First-principles data

PET-OMat-S (machine-learned potential) run on NbWAs2P2 [Cm], +3% uniaxial strain along [001] finished: strain energy E_s = 9.430 meV atom⁻¹, longitudinal stress in uniaxial tension (+) or compression (−) = 6.234 GPa